- cobalt (P6₃/mmc, hexagonal), O interstitial at a basal ⟨a⟩ edge dislocation, dislocation with 1/3⟨11-20⟩ Burgers vector on the (0001) slip plane, line parallel to ⟨1-100⟩, supercell length 8.7 Å per defect along the line: RPBE distance from O to its nearest atom (in the bulk) 1.93 Å, Löwdin charge of O (in the bulk) -0.89 e, Hirshfeld moment of O (in the bulk) 0.18 μB